Computed values

Compound	Symmetry	System	Theory	Remark	Result
NbTi$_2$N$_3$	#139	-	DFT-LDA	-	electronic density of states near the Fermi level (within about 0.4 eV) 0.441 states/eV per atom
magnesium tin nitride (MgSnN$_2$)	#187	-	SCAN	doubtful	electronic density of states near the Fermi level (within about 0.4 eV) 0.044 states/eV per atom
NbMo3S8	Pmm2	Al substituting for Mo (site 1 of 3), 1 in 6	DFT-LDA	doubtful	electronic density of states near the Fermi level (within about 0.4 eV) 0.479 states/eV per atom
In$_7$Pt$_3$	#229	Cd at the In position (4-fold site), substituted fraction x = 1/28	r2SCAN meta-GGA	-	electronic density of states near the Fermi level (within about 0.4 eV) 0.251 states/eV per atom
khatyrkite (CuAl$_2$)	-	Ga at the Al position, substituted fraction x = 1/16	DFT-LDA	-	electronic density of states near the Fermi level (within about 0.4 eV) 0.349 states/eV per atom
CdI2-type iridium ditelluride	-	Nb at the Ir position, 11.1% Nb-doped	PBE+D3(BJ)	-	electronic density of states near the Fermi level (within about 0.4 eV) 0.460 states/eV per atom
Si$_3$C	#115	-	DFT-LDA	-	electronic density of states near the Fermi level (within about 0.4 eV) 0.117 states/eV per atom
TiTaAlC	P-3m1	Si substituting for Al, 1 in 8	optB86b-vdW	-	electronic density of states near the Fermi level (within about 0.4 eV) 0.331 states/eV per atom
Si$_2$CGe	#115	-	GFN1-xTB (tight binding)	-	electronic density of states near the Fermi level (within about 0.4 eV) 0.109 states/eV per atom
rutile vanadium(IV) oxide	-	Bi at the vanadium position, substituted fraction x = 1/8	r2SCAN meta-GGA	-	electronic density of states near the Fermi level (within about 0.4 eV) 0.359 states/eV per atom; degree of spin polarisation around E$_F$ 93.46 %; net spin magnetic moment per cell 6.001 μ_B; max. atomic spin moment m$_s$ 1.142 μ_B
Ag$_5$GaTa$_2$	#115	-	DFT-LDA	-	electronic density of states near the Fermi level (within about 0.4 eV) 0.555 states/eV per atom
Sn5C3	P-43m	-	SCAN	-	electronic density of states near the Fermi level (within about 0.4 eV) 0.257 states/eV per atom
NaBaLi$_4$Si$_2$	#25	-	PW91	doubtful	electronic density of states near the Fermi level (within about 0.4 eV) 0.432 states/eV per atom
Mg$_3$Li$_2$As$_2$Se	#123	neutral Se vacancy, periodic cell with 32 atoms	DFT (PBEsol)	-	electronic density of states near the Fermi level (within about 0.4 eV) 0.219 states/eV per atom
ZrHfCo$_4$Si$_4$	#65	Ge at the Si position (site 1 of 2), 25% Ge-doped	DFT (PBE)	-	electronic density of states near the Fermi level (within about 0.4 eV) 0.618 states/eV per atom
NiPt$_2$CoSi$_4$	#6	Pd at the Ni position, substituted fraction x = 1/4	DFT (PBE)	-	electronic density of states near the Fermi level (within about 0.4 eV) 0.300 states/eV per atom